{"formula": "FeCo5Ga2", "sg": "I4/mmm", "case": "-1% uniaxial strain along [100]", "xc": "SevenNet-0 (machine-learned potential)", "average volume per atom [Å^3/atom]": 12}
{"formula": "TiVN2", "sg": "R-3m", "case": "+2.4% uniaxial strain along [11-20]", "xc": "PET-OMAD-S (machine-learned potential)", "average volume per atom [Å^3/atom]": 9}
{"formula": "iron tin silicide (Fe6SnSi)", "sg": "P4/mmm", "case": "ε_[110] = +1.2%, uniaxial", "xc": "MACE-MPA-0 (machine-learned potential)", "average volume per atom [Å^3/atom]": 12}
{"formula": "Ti4Ni", "sg": "I4/m", "xc": "DFT (PBEsol)", "average volume per atom [Å^3/atom]": 15}